First-principles data

Na_i in amorphous SiO2, Fermi level at mid-gap by r2SCAN meta-GGA (remark: not checked against measurements; a learned potential made the glass) => q of the most stable charge state 1 e